Simulation summary

alpha-Si3N4, Sr_Si defect, substitutional on Wyckoff letter c (multiplicity 6), nitrogen coordination number 4, mean neighbour distance 1.74 Å | DD-RSH-CAM (remark: a charge may not be stable) | luminescence band width at 300 K for capture of an electron by the defect with charge -1: 0.74 eV
otherwise H-passivated Ge(001)-2×1 surface, reaction Si2H5* → SiH* + SiH4(g) (elimination from an adsorbed fragment; the group's SiH3 leaves with one of its own H atoms) at the two atoms of one dimer (Ge-Si2H5 and Ge-H), lateral cell area of 2.56 nm² | ωB97M-V//r2SCAN+rVV10 (remark: not checked against measurements) | ΔE to the non-interacting products (reaction energy): 1.93 eV | reaction energy with products still adsorbed: 1.61 eV | E_des (product): 0.32 eV
low-density amorphous structure of InGaZnO4 at 4.75 grams per cubic centimetre, Ga atom (bonded to 4 O; 3.81 Å from the defect) at an O vacancy (charge 0; the missing O was bonded to 1 In and 1 Ga; nearest metals In at 1.6 Å, Ga at 1.6 Å, In at 3.2 Å, Zn at 3.6 Å and Ga at 3.8 Å) | HSE06 on r2SCAN geometries (remark: such values missed their lab check; a learned potential made the glass) | gallium-71 quadrupolar coupling C_Q: 20.7 MHz
SiHI3(ads) on Mo5Si3(110) with Si termination | RPBE//rev-vdW-DF2 (remark: the same calculation in rev-vdW-DF2 missed its lab check) | adsorption energy, with more negative values meaning stronger binding: 0.32 eV | ΔE_f (vs. HI(g), SiH4(g), H2(g)): -1.49 eV
rutile TiO2 in P42/mnm, Au_Ti defect | r2SCAN | Q_Bader(Au), q = +1: 1.81 e | Q_Bader(Au), q = -1: 1.35 e | Q_Bader(Au), q = -2: 1.11 e | Q_Bader(Au), q = -3: 0.86 e
amorphous mixed oxide of indium, gallium and zinc in the atomic proportions 1:3:6, Zn atom (bonded to 4 O at 1.94 to 2.09 Å), no defects, quench #2 | HSE06 on r2SCAN geometries (remark: such values missed their lab check; a learned potential made the glass) | QCC C_Q for Zn-67: 37.7 MHz
amorphous porous organosilicate (SiCOH) with a 2:3 molar ratio of methyl groups to silicon (Si27C18O45H54 structural model), one He atom, at rest in the lowest-energy site of one cell, centered 2.78 Å from the nearest atom of the pristine glass, shortest contact He–H 2.80 Å | r2SCAN+rVV10 (remark: the glass is a bond-switching model) | Bader charge on He: 0.00 e | largest shift in position of a host atom: 0.04 Å | glass strain energy: 0.00 eV
an isolated pair of neutral Cu and Xe atoms, lowest electronic state found, head-on collision, by centre-of-mass energy | scalar-relativistic LDA (remark: not checked against measurements) | distance of closest approach r_0 at E = 1000 eV: 0.639 Å | distance of closest approach r_0 at E = 3000 eV: 0.4574 Å
amorphous SiOₓ with x = 1.75 (modelled as Si40O70), one H2O molecule, at one cell's bottleneck, in a ring of 7 Si and 6 O atoms, centred 2.37 Å from the nearest atom of the undisturbed glass, closest contact H to O 1.94 Å, at the transition state | r2SCAN+rVV10 (remark: the glass is a bond-switching model) | q_Bader(molecule): 0.00 e | maximum bond length in the molecule: 0.968 Å | largest shift in position of a host atom: 0.25 Å | glass strain energy: 0.26 eV
otherwise H-passivated Si(001)-2×1 surface, reaction SiH3CH3(g) → SiH3* + CH3* (dissociative adsorption) at neighbouring atoms of two dimers in one row (bare Ge and bare Ge), lateral cell area of 2.36 nm² | RPBE//r2SCAN+rVV10 (remark: not checked against measurements) | ΔE_ads before reaction (negative if bound): 0.08 eV | energy change on going from the separated reactants to the product: -1.29 eV
AlEt3 adsorbed on AlN(0001), with NH2 on three in four of the top Al atoms and NH3 on the rest, coverage 1.00 per nm², intact | HSE06-D3//r2SCAN+rVV10 (remark: not checked against measurements; the slab has an unscreened polarization field; counts from the monomer, though the vapour can be largely dimers) | E_ad (negative values indicate attraction to the surface): -1.30 eV
gas-phase dissociative ionization e⁻ + AlMe2(SiCl3) → AlMe2 + SiCl3⁺ + 2 e⁻ | ωB97M-V//ωB97X-D3(BJ) (remark: not checked against measurements) | thermodynamic threshold (T = 0 K): 11.03 eV